Simulation summary

| Crystal | Symmetry | Case | Theory | Remark | Result | lab value |
|---|---|---|---|---|---|---|
| BaSrRhGe | R3m, no. 160 | - | SCAN | - | density of states N(E) averaged over approximately E_F ± 0.2 eV 0.988 states/eV per atom | - |
| CaPbY4O8 | F-43m | - | DFT (PBEsol) | - | mean atomic volume 16 Å3/atom | - |
| PbMgSe2 | Pmc21, no. 26 | - | HSE06 hybrid DFT | doubtful | orientationally averaged effective hole mass (harmonic average) 0.875 m_e | - |
| HfTiMn3Ge4 | Fmm2 | - | MACE-MPA-0 (machine-learned potential) | - | G_VRH 68.85 GPa; E_VRH 174.8 GPa; Hill-averaged Poisson ratio 0.270; polycrystalline longitudinal elastic wave velocity v_l 5.101 km/s; v_t (polycrystal) 2.866 km/s; Θ_D (elastic) 384.9 K | - |
| Na2LaRuO6 | Fm-3m, no. 225 | - | DFT (PBEsol) | - | softest optical mode frequency at q = 0 (negative if unstable) -139.8 cm^-1 | - |
| zinc telluride | R3m, no. 160 | - | DSH | - | theoretical E_g^dir 2.577 eV | ZnTe (F-43m): band gap 2.3 eV (300 K) |
| Li2HgSnS2Te2 | C2, no. 5 | under +3.6% shear between [010] and [001] | OFR2 | - | theoretical E_g^dir 1.214 eV | - |
| Nb4AlSn | I422 | - | DFT (PBEsol) | - | softest optical mode frequency at q = 0 (negative if unstable) 82.59 cm^-1 | - |
| Hg2GeSiP4 | I-4, no. 82 | - | HSE06 hybrid DFT | - | theoretical band gap 1.5 eV | - |
| Ca6Cd2N | Fm-3m | +1% biaxial strain in the (111) plane | HSE06 hybrid DFT | - | density of states N(E) averaged over approximately E_F ± 0.2 eV 0.575 states/eV per atom; strain energy 1.267 meV atom⁻¹; average in-plane stress (σ_xx + σ_yy)/2 (tensile > 0) 0.680 GPa | - |
| MgZn6S6Se | R3m, no. 160 | under 1 GPa pressure | r2SCAN meta-GGA | - | effective mass of electrons 0.20 m_e | - |
| FeNi2Ga | P4/mmm, no. 123 | - | r2SCAN meta-GGA | doubtful | mean atomic volume 12 Å3/atom | - |
| Ni9ZnSn2 | P4/mmm, no. 123 | - | r2SCAN meta-GGA | - | v_t (polycrystal) 2.971 km/s; Θ_D (elastic) 431.2 K | - |
| Ca2Sc2O5 | C2/m | - | r2SCAN meta-GGA | - | density 3.550 g/cm3; mean distance to the closest neighbouring atom 2.132 Å; a 11.20 Å; lattice parameter b 3.944 Å; cell parameter along the c axis 6.495 Å; lattice angle β of the conventional cell 125.4 degrees | - |
| MgCdPb2O4 | Pmm2, no. 25 | - | sX-LDA | - | strong optical absorption onset E_onset at 10 μm⁻¹ 2.622 eV; reflectivity at 589 nm 19.89 %; real part of the complex refractive index at 589 nm 2.610; k (589 nm) 0.000; real part of the complex refractive index at 193 nm 1.959; k (193 nm) 1.427 | - |
| 3R-tantalum disulfide | - | uniaxially strained by +0.5% along [1-100] | rev-vdW-DF2 | - | density of states N(E) averaged over approximately E_F ± 0.2 eV 0.784 states/eV per atom; Fermi-surface average of v_F 2.594 10⁵ m/s; strain energy 0.242 meV atom⁻¹; axial stress under uniaxial loading (tensile positive) 0.865 GPa | - |